1. BaLaRh<sub>2</sub>Si<sub>2</sub>(010) (Pmma, #51): r2SCAN+rVV10 (remark: perhaps lowered by a distortion) surface energy γ 0.24 J/m²
2. Zr2CuSb3 (P-4m2), (001) surface: r2SCAN+rVV10 surface energy γ 0.88 J/m²
3. CrB-type ThIr(010): PBE surface energy γ 1.00 J/m²
4. zinc-blende ZnPo(331): r2SCAN+rVV10 (remark: may be polar) surface energy γ 0.48 J/m²
5. Ca4Co2Al4Si9 (P-3m1), (01-12) surface, no spin: r²SCAN surface energy γ 1.15 J/m²
6. half-Heusler TiNiSn (F-43m), (331) surface, no spin: r2SCAN+rVV10 (remark: may be polar) surface energy γ 2.33 J/m²
7. K3W2Co4As6 (I4/mmm), (001) surface, no spin: r²SCAN surface energy γ 0.40 J/m²
8. PbSe<sub>3</sub>(103) (I4/mcm, #140): r2SCAN+rVV10 surface energy γ 0.19 J/m²
9. LiMgHf<sub>2</sub>Si<sub>2</sub>(111) (P-4m2, #115): PBE surface energy γ 1.19 J/m²
10. RbIr<sub>2</sub>P<sub>2</sub>(001) (I4/mmm, #139), same facet, different termination: r2SCAN+rVV10 surface energy γ 0.73 J/m²
11. c-Zr3N4 (I-43d), (211) surface: r2SCAN+rVV10 (remark: may be polar) surface energy γ 2.42 J/m²
12. Pt<sub>5</sub>Sn(10-10) (P-62m, #189): r²SCAN surface energy γ 1.38 J/m²
13. La<sub>3</sub>Lu(110) (Pm-3m, #221): PBE surface energy γ 0.88 J/m²
14. samarium dititanate (Sm<sub>2</sub>Ti<sub>2</sub>O<sub>7</sub>) (Fd-3m, #227), (110) surface: r²SCAN surface energy γ 1.22 J/m²
15. RePd (P-6m2), (10-11) surface: r2SCAN+rVV10 surface energy γ 2.98 J/m²
16. CrMn(110) (Pm-3m, #221): r2SCAN+rVV10 surface energy γ 1.86 J/m²
17. ThAs (Fm-3m), (100) surface: r2SCAN+rVV10 surface energy γ 1.04 J/m²
18. AuCu3-type YIn3 (Pm-3m), (211) surface: PBE surface energy γ 0.76 J/m²
19. LiPbF<sub>3</sub>(11-20) (R3m, #160): r²SCAN surface energy γ 0.45 J/m²
20. ZnAl8As9 (I-4m2), (100) surface, another cut: r²SCAN surface energy γ 0.86 J/m²
21. Os<sub>2</sub>TaAl(110) (Fm-3m, #225): r²SCAN surface energy γ 3.14 J/m²
22. Ba5Ag4Ge4 (Immm), (001) surface: PBE surface energy γ 0.23 J/m²
23. LiYPd2 (Fm-3m), (110) surface: r²SCAN surface energy γ 1.02 J/m²
24. WAl<sub>12</sub>(211) (Im-3, #204): r²SCAN surface energy γ 1.29 J/m²
25. Li2HfO3 (C2/c), (11-1) surface: r²SCAN surface energy γ 1.22 J/m²
26. La<sub>2</sub>Ir<sub>3</sub>Ge(0001) (R-3m, #166): r²SCAN surface energy γ 1.16 J/m²
27. Cs2YbI2F2 (I4/mmm), (105) surface: r2SCAN+rVV10 (remark: perhaps lowered by a distortion) surface energy γ 0.41 J/m²
28. La<sub>4</sub>Pb(101) (I4/m, #87): r2SCAN+rVV10 surface energy γ 1.00 J/m²
29. LaB<sub>2</sub>C<sub>2</sub>(001) (P4/mbm, #127), same facet, different termination: r2SCAN+rVV10 surface energy γ 2.01 J/m²
30. Ba<sub>2</sub>PdH(111) (Fd-3m, #227): r²SCAN surface energy γ 0.40 J/m²
31. LaNi(211) (Pm-3m, #221), spin polarisation off: r²SCAN surface energy γ 0.75 J/m²
32. Hf<sub>2</sub>TcPd(110) (Fm-3m, #225): r2SCAN+rVV10 surface energy γ 2.29 J/m²